DFT results

MgCd3Se2Te2 (space group Amm2), Bi substituting for Se, 1 in 8
functional: DD-RSH-CAM
net spin moment of the cell: 1 μB
largest spin moment on one atom: 0.323 μB

NaMnO4 (space group P21/c), Fe substituting for Mn, 1 in 4
functional: r²SCAN
net spin moment of the cell: 1 μB
largest spin moment on one atom: 0.681 μB

HfZr2TiS8 (space group P3m1), V substituting for Ti, 1 in 4
functional: r²SCAN+D3(BJ)
net spin moment of the cell: 1 μB
largest spin moment on one atom: 1.205 μB

Cl2Ni3O10Se4 (space group No. 12), Fe_{Ni} (site 1 of 2), dopant: Fe, 16.7%
functional: N12
remark: not the ground state
net spin moment of the cell: 14 μB
largest spin moment on one atom: 3.564 μB

O4SnSr2 (space group No. 138), P_{O} (site 2 of 3), on 1 of 16 sublattice sites
functional: mBEEF
net spin moment of the cell: 1 μB
largest spin moment on one atom: 0.360 μB

O5V2 (space group No. 43), neutral Vac_{O} (site 3 of 3), cell size N_atoms = 28
functional: GGA-PBEsol
net spin moment of the cell: 2 μB
largest spin moment on one atom: 0.635 μB

rock-salt SnTe (space group Fm-3m), Ti substituting for Sn, 1 in 16
functional: r²SCAN0
net spin moment of the cell: 2 μB
largest spin moment on one atom: 1.687 μB

HfSnS2Se2 (space group C2/m), Sb substituting for Sn (next to 4 S and 2 Se), 1 in 4
functional: LDA
remark: doubtful
net spin moment of the cell: 0.470 μB
largest spin moment on one atom: 0.072 μB

CuMg4O5 (space group No. 139), Sb_{Cu}, on 1 of 5 sublattice sites
functional: HISS
net spin moment of the cell: 1 μB
largest spin moment on one atom: 0.190 μB

stannite Cu2GeS4Zn (space group No. 121), W_{Ge}, on 1 of 4 sublattice sites
functional: BEEF-vdW
remark: doubtful: the moment doesn't fit the electron count, so bands are partly filled on this k-mesh
net spin moment of the cell: 1.704 μB
largest spin moment on one atom: 1.125 μB

HNa3Te (space group No. 194), As_{Te}, on 1 of 6 sublattice sites
functional: PBEsol+D3(BJ)
net spin moment of the cell: 0.999 μB
largest spin moment on one atom: 0.287 μB

perovskite O3ScY, Fe_{Sc}, dopant: Fe, 25%
functional: r²SCAN+rVV10
net spin moment of the cell: 5 μB
largest spin moment on one atom: 4.112 μB